According to HSE06, the (11-20) surface of Ba4PdCuZn2 (P-6m2) (11.2 Å film) (remark: doubtful: it includes the strain energy of another functional's geometry) has a surface energy γ of 0.46 J m-2.

According to PBEsol, a (001) slab of InSn₂ (about 7 Å thick, with Sb for the outermost Sn) (remark: doubtful) has an electronic density of states near the Fermi level (within about 0.2 eV) of 0.745 states/eV per atom.

At the HSE06 level, a neutral chromium vacancy defect in MnCr₂TeO₈ (Cmmm) (24-atom cell) (remark: not the ground state) shows an electronic density of states near the Fermi level (within about 0.4 eV) of 0.010 states/eV per atom, a total magnetic moment per cell of 12 μ_B and a largest local spin magnetic moment μ_spin of 2.818 μ_B.

According to rVV10, Mo2SSe2Te (P-6m2) has a calculated energy gap between occupied and unoccupied states of 0.108 eV.

According to r2SCAN, a neutral aluminum vacancy defect in Heusler NbCo₂Al (Fm-3m) (32-atom cell) (remark: doubtful: the average over energy may be far from the value at the Fermi level itself, and can even change the other way) has a DOS spin polarization near E_F of 61.14 %.

According to HISS+SOC, the (11-20) surface plane of cesium tribromide (CsBr₃) (R-3m) (9.6 Å film) has a calculated band gap E_g of 3.34 eV.

According to HSE06, In₃Ga₃P₂As₄ (P1) has a calculated largest eigenvalue gap in the neighborhood of the Fermi level of 0.682 eV and a calculated energy gap between occupied and unoccupied states of 0.682 eV.

According to r2SCAN, a zirconium substitutional on scandium in Cs₂ScCl₅ (P4/mmm) (1 in 4) has a cell length a of 7.505 Å, a lattice constant c of 5.054 Å, an average distance from the dopant site to its 6 nearest neighbors of 2.526 Å and a relative variation of the volume per atom of 0.317 %.

At the PBEsol level, a TaNb₂Mo₃(110) slab (Amm2) (7.8 Å film) shows a work function of 3.95 eV.

According to PET-OMat-S (machine-learned potential), Rh₂Au₃Zn₄ (P-3m1) has an elastic stiffness c44 of 41.41 GPa, a ν_VRH of 0.364, an aggregate compressional wave velocity V_P of 3.877 km s⁻¹, a transverse sound velocity v_t of the polycrystalline aggregate of 1.795 km s⁻¹ and a Debye temperature (elastic) of 242.6 K.

At the r2SCAN level, a neutral La vacancy in La3TlC (Pm-3m) (35-atom cell) shows an average outward movement of the atoms coordinating the defect site of 0.212 Å and a largest displacement of a host atom of 0.579 Å.

According to HISS, the (010) surface plane of antimony triselenide (Sb₂Se₃) (P2₁/m) (4.0 Å film) has a calculated band gap E_g of 2.63 eV. In experiments on bulk Sb2Se3 (Pnma), the band gap is 1.2 eV (300 K).

At the r2SCAN+SOC level, a neutral Al-on-Mo antisite in MoIr5Al4 (P4/mmm) (40-atom cell) shows an electronic density of states near the Fermi level (within about 0.4 eV) of 0.273 states/eV per atom.

According to r2SCAN, BaAgO₂ (P4/mmm) has an electronic density of states near the Fermi level (within about 0.4 eV) of 0.171 states/eV per atom.

According to rVV10, neutral palladium on the molybdenum site (next to 1 Mo and 11 Pd) in Mo₃Pd₁₃ (Amm2) (32-atom cell) has an electronic density of states near the Fermi level (within about 0.4 eV) of 1.002 states/eV per atom.

At the HSE06 level, a (001) film of Pt4NiCu4 (about 7 Å thick (on the ordered crystal's own axes)) shows a calculated band gap E_g of 0.00 eV.